Calculated properties

MACE-MPA-0+D3(BJ) (machine-learned potential) predicts that Sr₃O₂Se (space group P-3m1) has a bulk elastic modulus of 63 GPa.
DFT-LDA gives Pd3Al (space group Pm-3m) a cell volume per atom of 13.9 Å³ per atom.
DFT (PBEsol) predicts that Ni₂CuInBi intermetallic (space group P3m1) has a cell volume per atom of 16.6 Å³ per atom.
SevenNet-0 (machine-learned potential) gives Ba₄ZrSn₃O₁₂ (barium zirconium tin oxide) (space group Im-3m) a G_VRH of 83.62 GPa, a VRH-averaged elastic modulus E of 209.7 GPa, an elastic stiffness constant C11 of 255.9 GPa, an elastic stiffness constant C12 of 85.29 GPa, an elastic stiffness constant C44 of 82.50 GPa and a Poisson's ratio (Hill) of 0.254.
LAK predicts that HfZr₂TiO₈ (hafnium zirconium titanium oxide) (space group Amm2) (remark: doubtful) has an average electron effective mass of 2.75 m_0.
LDA+U predicts that TaPbSbO₆ (space group F-43m) (remark: doubtful) has a hole effective mass m_h* harmonically averaged over directions of 1.587 m_0.
DFT-LDA predicts that GaB₂N₂P (space group Amm2) (remark: doubtful: it includes the strain energy of another functional's geometry) has an E_form of -0.39 eV atom⁻¹.
DFT (PBE) gives Co₂Zr₂PSb (space group R3m) (external pressure of 1.5 GPa) a volume change of -0.990 %.
MACE-MPA-0+D3(BJ) (machine-learned potential) predicts that TiLi₂TeO₆ (space group R3) has an E_form of -2.23 eV atom⁻¹.
DFT (PBE) gives TiCd intermetallic (space group Pm-3m) (remark: doubtful: it includes the strain energy of another functional's geometry) an E_form of 0.09 eV atom⁻¹.
PBE0@PBE predicts that Cd4HfSnO8 (space group P2/m) has a calculated direct gap E_g,dir of 2.906 eV.
DFT (PBEsol) predicts that Ga₂PSb (space group P-4m2) has a bulk elastic modulus of 65 GPa.
GFN1-xTB (tight binding) predicts that Mo₂SSe₃ (space group P-6m2) (remark: doubtful: it relaxed to a cell whose proportions differ from the given one's by over 8%) has a cell volume per atom of 19.6 Å³ per atom.
DFT-LDA predicts that Ga₂ScAlO₆ (gallium scandium aluminum oxide) (space group P1) (ε_biax = +1% in the (100) plane) has a hole effective mass m_h* harmonically averaged over directions of 3.726 m_0.
rev-vdW-DF2 predicts that WSbI (space group P-6m2) has an E_form of 0.45 eV atom⁻¹.
DFT (PBEsol) predicts that bcc niobium has a DOS within ~0.2 eV of E_F of 1.488 states/eV per atom and a mean carrier speed at the Fermi energy of 5.758 10⁵ m/s.
PET-OMAD-S (machine-learned potential) predicts that Mo₃Ti₃C₂P₄ (space group P-3m1) has a lowest ω_opt(Γ) (< 0 if imaginary) of 83.04 cm^-1.
optB88-vdW predicts that Na6SnWO8 (space group P2) (remark: doubtful) has an average electron effective mass of 1.10 m_0.
Experimentally, MgGa2O4 (Fd-3m) has a bulk modulus of 192 GPa (spinel, single crystal, 298 K, calculated from measured stiffnesses). GFN1-xTB (tight binding) predicts that spinel magnesium gallate (space group Fd-3m) has a bulk elastic modulus of 105 GPa.
DFT (PBEsol) predicts that D019 GaTi₃ (space group P6₃/mmc) has a lowest ω_opt(Γ) (< 0 if imaginary) of 131.8 cm^-1.
DFT (PBEsol) gives NbV₃Si₄ (niobium vanadium silicide) (space group Pmmm) a DOS within ~0.2 eV of E_F of 0.687 states/eV per atom.
PET-OMat-S (machine-learned potential) predicts that Ti2CSn MAX phase (space group P63/mmc) has a cell volume per atom of 15.1 Å³ per atom.
In experiments on LiHO (P4/nmm), the density is 1.46 g/cm³ (293 K). DFT (PBE) predicts that LiHO (space group Pmc2₁) has a ρ_calc of 1.671 g/cc, an average distance from each atom to its closest neighbor of 1.317 angstrom, a length of lattice vector a of 5.146 angstrom, a lattice parameter b of 3.050 angstrom, a c of 6.064 angstrom and a mean first-shell distance ⟨R⟩ for the O site of 0.981 angstrom.
DFT (PBEsol) predicts that BaSr2Ti3O9 (space group P-3m1) (+2.25% biaxial strain in the (0001) plane, other dimensions held) (remark: doubtful: the result may have an error that comes from the set-up or the analysis) has a hole effective mass m_h* harmonically averaged over directions of 1.215 m_0.